First-principles data

We ran LAK on F_i in an m-HfO2(010) stack between TiN(001) electrodes with 3.7 O/nm² in excess (d = 2.6 Å from the electrode's outermost plane, interface 1, 9.4×10¹³ cm^-2) (remark: one site in one model) and found that its number of electrons donated to the metal gate by the defect, Bader partitioning is -0.41 and its Bader charge of the F atom is -0.78 e.